Q: What does DFT (PBEsol) give for the (110) surface of zinc-blende AlP in F-43m (3.9 Å film)?
A: The surface energy σ is 0.82 J m-2.

Task: estimate the r2SCAN+rVV10 result for the (100) TlAuSe2 surface in I-4m2 (9.2-Å-thick slab) (remark: doubtful: it includes the strain energy of another functional's geometry).
Answer: surface energy σ 0.17 J m-2

Task: estimate the DFT (PBE) result for the (11-20) KNaCl2 surface in R-3m (6.4-Å-thick slab).
Answer: surface energy σ 0.26 J m-2

Q: What does SevenNet-0 (machine-learned potential) give for the (10-10) NbTaC2 surface in P-3m1 (8.1-Å-thick slab)?
A: The surface energy σ is 2.09 J m-2.

Task: estimate the r2SCAN meta-GGA result for the (100) surface of SrPd2As2 in I4/mmm (6.5 Å film).
Answer: surface energy σ 0.88 J m-2

Q: What does MS2 give for the (001) RhSi surface in P2_1/c (7.7-Å-thick slab) (remark: doubtful: it includes the strain energy of another functional's geometry)?
A: The surface energy σ is 1.74 J m-2.

Q: What does DFT (PBEsol) give for the (100) Al5In2 surface in C2/m (4.5-Å-thick slab) (remark: doubtful: it includes the strain energy of another functional's geometry)?
A: The surface energy σ is 0.93 J m-2.

Task: estimate the PET-MAD-S 1.6 (machine-learned potential) result for the (100) Ta4ZrC5 surface in C2/m (9.1-Å-thick slab).
Answer: surface energy σ 3.64 J m-2